Calculated properties

Compound & Symmetry & Functional & Theoretical bandgap [eV] \\
\hline
Rb$_2$VO$_2$(AsO$_4$) & #5 & r2SCAN meta-GGA & 3.48 \\
HgTiO3 & R-3 & HSE06 hybrid DFT & 3.01 \\